According to DFT (r2SCAN), neutral $\mathrm{V_{Ti}}$ (next to 4 Ag and 8 Ti) in tetragonal AgAuTi$_4$ (#123) (supercell of 24 atoms) has a density of states within about 0.4 eV of the Fermi energy of 0.793 states/eV per atom.